Computed values

[evGW0@r²SCAN] Al1 O4 V1 [C2/m]: calculated bandgap = 4.85 eV
[GGA-PBEsol] ordered Ga0.5Al0.5N [P4/mmm], at a pressure of 3 GPa: calculated bandgap = 1.12 eV
[GW (G₀W₀@HSE06)] As1 Cu1 Na2 S4 [I-42m], lattice parameters set to Na2CuSbS4 values: calculated bandgap = 2.40 eV
[HSE] Ni1 P2 W1 [P6_3/mmc]: calculated bandgap = 0.00 eV
[HSE] ordered NaIn0.5Ga0.5Se2 [I-4]: calculated bandgap = 2.59 eV
[GGA-PBEsol] Ca2C3 [C2/m]: calculated bandgap = 1.01 eV
[SOGGA11-X] S4 Te1 Zr1 [P2/m], shear strain of +3.6% between the [100] and [010] directions: calculated bandgap = 2.99 eV
[r²SCAN] Ga1 Ge1 Na1 O4 [I-4]: calculated bandgap = 4.06 eV
[HSE] S5 Se1 Sn7 Te1 [R3m], lattice parameters set to Pb7S5SeTe values: calculated bandgap = 0.52 eV
[HSE] Cl3 F3 Fr2 Ga1 Na1 [Fmm2]: calculated bandgap = 5.01 eV
[r²SCAN] Rb2HfBr4I2 [C2/m]: calculated bandgap = 3.19 eV
[r²SCAN] Ag1 K1 Se1 [P4/nmm]: calculated bandgap = 0.94 eV
[HSE] Au1 Pd3 [Pmm2]: calculated bandgap = 0.00 eV
[DD-PBE0] Pt2 S4 Se2 Sn1 [P3m1], uniaxially strained by +3% along [1-100]: calculated bandgap = 0.59 eV
[HSE] C1 Hf1 N3 Zr3 [I4mm]: calculated bandgap = 0.00 eV
[r²SCAN] ordered Rb0.5Na0.5Mg0.25Zn0.75P [Fmm2]: calculated bandgap = 1.04 eV
[HSE] C11b Ti2Pd: calculated bandgap = 0.00 eV
[r²SCAN] Al1 Ga1 In1 N3 [P3m1], -3% (11-20) biaxial strain, out-of-plane dimension fixed: calculated bandgap = 1.38 eV
[optB86b-vdW] Au1 Ca1 La2 Sr1 [P4/mmm]: calculated bandgap = 0.00 eV
[GGA-PBEsol] Al3 Ca2 Ge1 [P-6m2]: calculated bandgap = 0.00 eV
[HSE] Au1 Ga1 La1 Mg1 [F-43m]: calculated bandgap = 0.00 eV
[HSE] As1 Ta1 Y1 [I4/mmm], under biaxial strain of +1.5% in the (001) plane: calculated bandgap = 0.00 eV
[HSE] Al2 Ba1 Pt1 Si1 [I4mm], lattice parameters set to BaMg2PtSi values: calculated bandgap = 0.00 eV
[vdW-DF-C09] Al1 B3 N4 [Cm], uniaxially strained by -0.8% along [100]: calculated bandgap = 2.38 eV